formula; space group; theory; result
SrCo2O4; Pmmn; r2SCAN+U; "electrons per atom (filled shells, Co 3d) 7.2; band centre from the valence band top (filled shells, Co 3d) -1.97 eV; electrons per atom (filled shells, O 2p) 5.1; band centre from the valence band top (filled shells, O 2p) -3.17 eV"
VNi12Ga3; P4/mmm; DFT-r2SCAN; "electrons per atom (filled shells, V 3d) 3.9; band centre from the Fermi level (filled shells, V 3d) -2.85 eV; electrons per atom (filled shells, Ni 3d) 8.8; band centre from the Fermi level (filled shells, Ni 3d) -2.05 eV; electrons per atom (filled shells, Ga 4s) 1.3; band centre from the Fermi level (filled shells, Ga 4s) -7.48 eV"
C20H11ClN2O2; P-1; r2SCAN+rVV10; "electrons per atom (filled shells, C 2p) 2.7; band centre from the valence band top (filled shells, C 2p) -5.02 eV; electrons per atom (filled shells, H 1s) 0.7; band centre from the valence band top (filled shells, H 1s) -5.84 eV; electrons per atom (filled shells, O 2p) 4.5; band centre from the valence band top (filled shells, O 2p) -3.97 eV"
Y3IrSi2; Pnma; DFT-r2SCAN; "electrons per atom (filled shells, Y 4d) 2.0; band centre from the Fermi level (filled shells, Y 4d) -2.10 eV; electrons per atom (filled shells, Ir 5d) 8.1; band centre from the Fermi level (filled shells, Ir 5d) -3.01 eV; electrons per atom (filled shells, Si 3p) 3.1; band centre from the Fermi level (filled shells, Si 3p) -2.37 eV"